Simulation summary

- Sr2InN (Cmcm), wavelength: 1064, thickness: 10: PBEsol, for the best-conducting or the mean polarisation (remark: above a zero of ε1 at 1.93 eV that is too damped to count) lowest plasmon excitation energy (polarization-averaged or polarized along the best-conducting direction) 7.11 eV
- hexagonal AgBaNa (P-6m2, No. 187): r2SCAN, for the best-conducting or the mean polarisation lowest plasmon excitation energy (polarization-averaged or polarized along the best-conducting direction) 5.34 eV